Calculated properties

Cd3SeS2 (Cmc21) by DFT-PBEsol -> average κL at 300 K 7.877 W/(m K), orientation-averaged phonon thermal conductivity at 300 K for isotopically pure material 8.063 W/(m K)
ordered Cd0.5Hg0.5Se (P3m1), 4 + 4 superlattice by PET-OMAD-S (machine-learned potential) -> average κL at 300 K 0.892 W/(m K), basal-plane (⊥ c) lattice thermal conductivity at T = 300 K 0.972 W/(m K), c-axis κ_lat at 300 K 0.733 W/(m K), orientation-averaged phonon thermal conductivity at 300 K for isotopically pure material 0.898 W/(m K)